Calculated properties

LiBaCu₂P₂ (#164)
functional: r2SCAN
cell volume per atom: 17.6 A^3/atom